formula; case; method; remark; quadrupole coupling C_Q of ¹⁷O [MHz]
amorphous InGaZnO4 of low density (5.53 g/cm³); "O atom (bonded to 2 In and 2 Zn; 3.28 Å from the defect) at an O vacancy holding one H (charge -1; as H on metal; the missing O was bonded to 3 In and 1 Ga; nearest metals Zn at 1.4 Å, In at 1.8 Å, In at 2.3 Å, Ga at 3.0 Å and Ga at 3.5 Å)"; LAK on r2SCAN geometries; "such values missed their lab check; a learned potential made the glass; metals trap two of the electrons, and in HSE06 such forms are almost never as stable as charge +1; includes a lasting rearrangement of the glass"; 2.56